Simulation summary

| Formula | Space group | Case | Functional | Remark | Result |
|---|---|---|---|---|---|
| the aqueous cleavage of the Ga-As bond of GaCl2(H2O)-AsH2 (a cluster model of GaAs) by HBr | - | 3 further explicit waters, etchant at 1 mol/L, its parts already together, a path on which the metal first binds the new group | ωB97M-V/C-PCM//B3LYP-D4 | this method missed its lab check; includes the metal's uptake of water; the metal may hold too few waters | Gibbs energy of the first transition state relative to the separated reactants (Ga-Br forms, Ga-O breaks and H transfer, 25 °C) 36.4 kJ/mol; Gibbs energy of the first intermediate relative to the separated reactants (with the bond whole and a new group other than water on the metal, 25 °C) -3.5 kJ/mol; Gibbs energy of the second transition state relative to the separated reactants (H transfer, 25 °C) 45.2 kJ/mol |
| surface reaction Rh(CH2CHCH2)3_ads → Rh(CH2CHCH2)2(CH2CHCH)_ads + H_ads on Rh(211) with 7.9 × 10¹⁴ cm⁻² of preadsorbed O | - | A = 1.78 nm² | optB88-vdW//rev-vdW-DF2 | the same calculation in rev-vdW-DF2 missed its lab check on clean surfaces' barriers; it binds differently on the clean surface | energy of the transition state less that on the clean surface, both relative to the gas 2.13 eV |
| GeO2 film on the Ge(001) substrate | - | O vacancy (charge 0; 3.5 Å into the amorphous GeO2 from the interface; nearest its centre are Ge at 1.4 Å, Ge at 1.4 Å and O at 2.6 Å) in a stack | PBEsol on HSE06 geometries | atoms' shifts narrowly missed their lab check; one small model of the interface | initial-state O 1s binding-energy shift caused by the defect (one atom 3.8 Å from the defect's centre) -0.03 eV; initial-state Ge 2p binding-energy shift caused by the defect (one atom 4.1 Å from the defect's centre) -0.03 eV; initial-state Ge 2p binding-energy shift caused by the defect (one atom 4.2 Å from the defect's centre) 0.04 eV |
| SiBr3I adsorbed on the Si-terminated Mo5Si3(110) surface | - | - | rev-vdW-DF2 | - | zero-point energy change on adsorption 0.01 eV; net Bader charge on the adsorbate -0.12 e; work function change on adsorption (one adsorbate per 1.01 nm²) -0.44 eV; highest harmonic wavenumber of the adsorbate 448 cm-1 |
| (2×1)-reconstructed Si0.5Ge0.5(100) with each dimer atom capped by a single Cl | - | O atom (bonded to O, and to Si of the surface; O-O 1.51 Å, O-surface Si 1.76 Å) of intact adsorbed O2, 0.82 nm⁻² coverage | PBEsol ΔSCF on r2SCAN+rVV10 geometries | one random arrangement of the alloy; at best metastable, as a reacted form is lower; a bond of the surface opens; less sure, as electrons probably drifted into a level that the hole pulls down | core-level O 1s binding energy (from the vacuum level of the adsorbate-free surface, calibrated to one measured line) 536.90 eV |
| amorphous indium zinc oxide with an atomic In:Zn ratio of 1:5 | - | O atom (bonded to 4 Zn; 3.33 Å from the defect) at an O vacancy with one H 2.7 Å away (charge -1; as H on metal; the missing O was bonded to 4 Zn; the metals nearest to the vacant site are Zn at 1.6 Å, Zn at 1.7 Å, Zn at 1.7 Å, Zn at 2.8 Å and Zn at 3.1 Å) | LAK on r2SCAN geometries | such values missed their lab check; a learned potential made the glass; metals trap two of the electrons, and in HSE06 such forms are almost never as stable as charge +1 | quadrupole coupling C_Q of ¹⁷O 0.66 MHz |
| bare β-Si3N4(0001) | - | O atom (bonded to N, and to Si of the surface) of intact adsorbed N2O, coverage 0.67 per nm² | PBEsol ΔSCF on r2SCAN+rVV10 geometries | its lab check passed, but had no case like this; the surface is metastable, as it has a lower form; less sure, as electrons probably drifted into a level that the hole pulls down | core-level O 1s binding energy (from the vacuum level of the adsorbate-free surface, calibrated to one measured line) 538.81 eV |
| zinc-blende GaP | F-43m | Cd on Ga's site next to a vacancy of P, charge +1, spin 1/2, about Cs symmetry, nucleus: Ga with 4 P at 2.36 to 2.39 Å, 3.7 Å from the atom with the most spin, mean of 2 alike | HSE06 | this charge is never the stable one | net spin on the atom (in its Voronoi cell) 0.007 electrons; net s spin on the atom (in its PAW sphere) 0.002 electrons; net p spin on the atom (in its PAW sphere) 0.003 electrons; net d spin on the atom (in its PAW sphere) 0.001 electrons |